Simulation summary

formula & symmetry & system & method & remark & result \\
\hline
polar Pca2_1 ZrO$_2$(001) slab between the (110) faces of two tungsten electrodes shorted together & - & 8 cation planes thick, bcc W strained to fit the film, abrupt single-domain model, polarization counted from cubic fluorite, with 1 O removed for each outermost cation at its top interface, polarized away from the top interface, planes counted from the interface that the polarization points away from & r2SCAN+rVV10 & not checked against measurements & out-of-plane polar cation-anion offset in cation plane 2 0.31 Å; out-of-plane polar cation-anion offset in cation plane 3 0.31 Å; out-of-plane polar cation-anion offset in cation plane 4 0.32 Å; out-of-plane polar cation-anion offset in cation plane 5 0.32 Å; out-of-plane polar cation-anion offset in cation plane 6 0.33 Å; out-of-plane polar cation-anion offset in cation plane 7 0.33 Å \\
WN & Pm$\bar{3}$m & substitutional Be impurity at the W site (Be$_\text{W}$) & DFT (r2SCAN) & not checked against measurements & solution energy (against bulk Be and bulk W) 2.03 eV \\
formation of Ru(NH2)2Cl4 from RuCl4 and N2H4 by gas-phase oxidative addition & - & - & ωB97X-D3(BJ) & a ground state's spin is unsure; spin-contaminated & transition-state entropy at 298 K and 1 bar (relative to the separated reactants, triplet path, step 2 of 2) -164.7 J/(mol K); zero-point contribution to the transition-state enthalpy (relative to the separated reactants, triplet path, step 2 of 2) -5.7 kJ/mol \\
F penetration into CoSi$_2$(110) (Co/Si termination) & - & 9.9 at./nm² of adsorbed F (8 per simulation cell), weakest-bound atom migrating from the shallower (≤ 2.15 Å) to the deeper (2.15–4.3 Å) subsurface region, most stable site in each, others as surface spectators & rev-vdW-DF2 + harmonic transition-state theory & not checked against measurements; the shallow and deep sites lie at nearly one depth; the layer reconstructs the surface, and other reconstructions may be lower & log10 of the rate constant in s⁻¹ (200 °C) 7.0; log10 of the rate constant in s⁻¹ (300 °C) 8.0; log10 of the rate constant in s⁻¹ (400 °C) 8.7 \\
gallium zinc oxide (amorphous, 2 Ga per 1 Zn) & - & O atom (bonded to 3 Ga; 2.42 Å from the defect) at an O vacancy (charge 0; the missing O was bonded to 3 Ga; nearest metals Ga at 1.4 Å, Ga at 1.9 Å, Ga at 2.7 Å, Zn at 3.2 Å and Ga at 3.5 Å) & DFT (r2SCAN) & such values missed their lab check; a learned potential made the glass & quadrupole coupling C_Q of ¹⁷O 5.03 MHz; field-gradient asymmetry η 0.19 \\
first transition state in the aqueous cleavage of the Si-O bond of Si(OSi(OH)3)2(OH)-OSi(OH)3 (a cluster model of SiO2) by water (helped by H3PO4) & - & 3 further explicit waters, etchant at 1 mol/L, associative path; at this point: Si-O forms & ωB97M-V/SMD//B3LYP-D4 & - & Si-O Wiberg bond order (bond to the leaving group) 0.58; intrinsic atomic orbital charge on the central Si 1.91 e; intrinsic atomic orbital charge on the leaving O -1.00 e; Si-O Wiberg bond order (forming bond) 0.23 \\
gallium zinc oxide (amorphous, 5 Ga per 1 Zn) & - & Ga atom (neighbours O at 1.84, 1.89 and 1.92 Å; H at 1.52 Å; nearest metal Zn at 2.87 Å; 1.52 Å from the defect) at an O vacancy holding two H (charge 0; as two H on metals; the missing O was bonded to 3 Ga; nearest metals Ga at 1.9 Å, Ga at 2.1 Å, Ga at 2.6 Å, Ga at 3.0 Å and Ga at 3.4 Å) & HSE06 ΔSCF on r2SCAN geometries & not checked against measurements; a learned potential made the glass & core-level Ga 2p binding-energy shift (relative to its element's mean in the defect-free film) -0.24 eV \\
Al3Ti & I4/mmm & antisite disorder, D022 structure, long-range order parameter 0.00, where 1 is ordered and 0 random, begun with parallel moments & LDA on PBEsol geometries & a cell changed shape, which a film might not allow; relaxed without spin & density of states at the Fermi level 0.65 states/(eV atom); energy above the perfect crystal 0.218 eV/atom \\
a-InGaZnO$_4$ surface, OH coverage 6.9 nm⁻² & - & reaction O-TaCl4* + H2O → O-TaCl3(OH)* + HCl (co-reactant's ligand exchange; following O-H* + TaCl5 → O-TaCl4* + HCl; the grafted Ta is bonded to one O and one OH of the surface), 1.16 nm² surface cell & ωB97M-V//r2SCAN+rVV10 & r2SCAN+rVV10 missed its lab check on barriers; a higher saddle may lie on the way; one patch of a glass that a learned potential made & reverse barrier (largest rise from a minimum to a saddle) 0.35 eV \\
gaseous AlCl2(OMe) & - & name: dichloro(methoxo)aluminium & G0W0@ωB97X-D3(BJ)//ωB97X-D3(BJ) & - & binding energy of occupied level 1 (counted from the highest, with levels of like energy grouped) 11.6 eV \\
reaction AlH3(N(CH3)3)* → AlH2(N(CH3)3)* + H* on Al-terminated θ-CuAl2(001) precovered with 0.5 iPr-amd per nm² & - & 1.83 nm² cell, iPr-amd: N,N'-diisopropylacetamidinate & RPBE//rev-vdW-DF2 & - & activation barrier from the adsorbed reactant 0.57 eV; energy of the transition state relative to the gas-phase reactant -0.28 eV \\
F on O's site in amorphous In-Ga-Zn oxide (In:Ga:Zn = 1:3:2) & - & at an O site originally bonded to Ga at 1.82 Å, Zn at 1.99 Å, Zn at 2.00 Å, Zn at 2.02 Å & HISS & a learned potential made the glass; not checked against measurements; one site in one model & Fermi level, counted upwards from the conduction band minimum, at which the ion takes two electrons and parts into a neutral O vacancy and a distant ion (charge +1) 0.11 eV \\
zircon (ZrSiO$_4$) & - & substitutional Mo impurity at the Si site (Mo$_\text{Si}$), under the most favourable growth conditions for the dopant, Δμ_Mo = -2.09 eV and Δμ_Si = -5.06 eV relative to the elemental phases & r2SCAN with HSE06 band edges & not checked against measurements & formation energy with Fermi level at valence band top (charge +2) -4.16 eV; formation energy with Fermi level at valence band top (charge +1) -1.11 eV; formation energy with Fermi level at valence band top (charge 0) 2.70 eV; formation energy with Fermi level at valence band top (charge -1) 7.88 eV; formation energy with Fermi level at valence band top (charge -2) 14.02 eV; formation energy with Fermi level at valence band top (charge -3) 19.79 eV \\
interstitial H near the interface of nitrided SiO2 on Si(110) & - & 5.1 Å into the amorphous SiO2 from interface 2, bonded to 1 O at charge +1, bonded to 1 Si at charge -1 & HISS & one site in one model; shallow levels aren't counted; its depth differs with its charge & stable charge with the Fermi level at the VBM of Si 1 e; stable charge with the Fermi level at the CBM of Si -1 e \\
BN & F$\bar{4}$3m & substitutional La impurity at the B site (La$_\text{B}$), q = +2, without phonon-carrier scattering & PBEsol (partly with r2SCAN force constants) + T-matrix and Boltzmann transport & the same calculation in r2SCAN missed its lab check on dopants that give free carriers; the defect's scattering is probably a little low; from a small supercell, whose images affect the defect strongly & lattice thermal conductivity at 300 K (1e17 defects/cm³) 860 W/(m K); lattice thermal conductivity at 300 K (1e18 defects/cm³) 813 W/(m K); lattice thermal conductivity at 300 K (1e19 defects/cm³) 627 W/(m K); lattice thermal conductivity at 300 K (1e20 defects/cm³) 257 W/(m K) \\
hafnon (HfSiO$_4$) & - & substitutional Al impurity at the Si site adjacent to a substitutional Y impurity at the Hf site (Al$_\text{Si}$–Y$_\text{Hf}$), charge -1, spin 1/2, about Cs symmetry, nucleus: O with 1 Si at 1.63 Å and 2 Hf at 2.11 to 2.29 Å, 2.73 Å from the atom with the most spin, mean of 2 alike & r2SCAN on HSE06 geometries & - & quadrupole coupling eQVzz/h of ¹⁷O 2.69 MHz; net spin on the atom (in its Voronoi cell) 0.042 electrons \\